DFT results

According to DFT (r2SCAN), NaBa2IO6 (Fm-3m) has an energy of formation of -2.0 eV per atom.
According to r2SCANh, Sr7MgTa16O48 (Cm) has an energy of formation of -3.3 eV per atom.
At the DFT (r2SCAN) level, La3Au3Bi4 (I-43d) shows an energy of formation of -0.9 eV per atom.
According to DFT (r2SCAN), LuMgCuAs2 (P3m1) has an energy of formation of -0.9 eV per atom.
According to DFT (r2SCAN), Au2NaCs (Pnma, #62) has an energy of formation of -0.3 eV per atom.
According to DFT (r2SCAN), AgGe2Te3 (C2/m, #12) has an energy of formation of 0.0 eV per atom.
According to DFT (r2SCAN), thorium nitride fluoride (R-3m, #166) has an energy of formation of -3.1 eV per atom.
At the r2SCAN+rVV10 level, BiAgBa (P63/mmc, #194) shows an energy of formation of -0.8 eV per atom.
At the DFT (r2SCAN) level, MnZrHf4Sb2 (I4/mcm, #140) shows an energy of formation of -0.5 eV per atom.
At the DFT (r2SCAN) level, Sb8Te9 (R-3m, #166) shows an energy of formation of -0.1 eV per atom.
According to DFT (r2SCAN), Ba3Nb4O13 (C2/c) has an energy of formation of -3.0 eV per atom.
According to DFT (r2SCAN), WTiTlO5F (Ima2, #46) has an energy of formation of -2.6 eV per atom.
At the r2SCAN+rVV10 level, Bi5AgS8 (F-43m, #216) shows an energy of formation of -0.4 eV per atom.
At the DFT (r2SCAN) level, Ca3TaN3 (Cmcm) shows an energy of formation of -1.3 eV per atom.
According to DFT (r2SCAN), Ra3Er2O5Cl2 (I4/mmm) has an energy of formation of -3.3 eV per atom.
According to DFT (r2SCAN), Zr32Mg16BN15 (R-3m, #166) (no spin) has an energy of formation of -0.9 eV per atom.
According to r2SCAN+rVV10, dolomite-type SrSnB2O6 has an energy of formation of -2.7 eV per atom.
At the DFT (r2SCAN) level, Ti2Te (Pnma) (no spin) shows an energy of formation of -0.5 eV per atom.
At the r2SCANh level, copper(I) phosphate (P-3m1, #164) shows an energy of formation of -1.3 eV per atom.
At the DFT (r2SCAN) level, AcPdSi3 (I4mm) shows an energy of formation of -0.7 eV per atom.
According to DFT (r2SCAN), ZnBa4O (C2/m, #12) has an energy of formation of -0.9 eV per atom.
At the DFT (r2SCAN) level, Cu3Ni3Ti2 (Pmm2, #25) shows an energy of formation of -0.3 eV per atom.
At the DFT (r2SCAN) level, MoNi7O16 (P-1, #2) shows an energy of formation of -1.0 eV per atom.
At the DFT (r2SCAN) level, Sc3As2 (Pnma, #62) shows an energy of formation of -1.3 eV per atom.
According to DFT (r2SCAN), eta-Cu3Ti3O has an energy of formation of -0.9 eV per atom.
According to DFT (r2SCAN), CuScSe2 (C2/m) has an energy of formation of -1.3 eV per atom.
According to DFT (r2SCAN), SnRhTh (P-62m, #189) has an energy of formation of -1.0 eV per atom.
At the DFT (r2SCAN) level, Ti6GaN3 (P21/m, #11) shows an energy of formation of -1.3 eV per atom.
According to DFT (r2SCAN), Mo2TaO6 (P42/mnm, #136) has an energy of formation of -2.4 eV per atom.
According to r2SCAN+rVV10, Cd2SnSiP4 (I-4) has an energy of formation of -0.2 eV per atom.
At the r2SCAN+rVV10 level, In3La7 (Immm, #71) shows an energy of formation of -0.4 eV per atom.
At the r2SCAN+rVV10 level, InLu (Pm-3m, #221) shows an energy of formation of -0.5 eV per atom.